Computed values

Within HISS, fluorine substituting for oxygen in amorphous InGaZnO4 generated with a cooling rate of 3 K/ps (parent site O, CN = 3: Zn (1.99 Å), In (2.03 Å), In (2.05 Å)) (remark: a learned potential made the glass; not checked against measurements; one site in one model) is found to have a reaction energy Er for occupying the vacant O site from ½F2 (charge state going from 0 to +1, electron chemical potential at the CBM, negative if downhill) of -3.75 eV and a reaction energy Er for occupying the vacant O site from ½F2 (charge state going from +2 to +1, electron chemical potential at the CBM, negative if downhill) of -5.22 eV.